Formula	System	Method	Remark	Initial-state O 1s binding energy relative to the average for oxygen in the defect-free film [eV]	Initial-state O 1s core-level binding energy shift relative to the same atom in the defect-free structure [eV]
InGaZnO4 (amorphous, low density, 4.75 g/cm³)	O atom (bonded to 4 In; 2.59 Å from the defect) at an O vacancy (charge +2; the missing O was bonded to 3 In; nearest metals In at 2.4 Å, In at 2.6 Å, In at 2.9 Å, Zn at 3.1 Å and In at 4.0 Å)	r2SCAN meta-GGA	not checked against measurements; a learned potential made the glass; without the cell's charged background, about 0.2 eV higher per unit of positive charge; with the core hole its sign may differ	0.39	0.28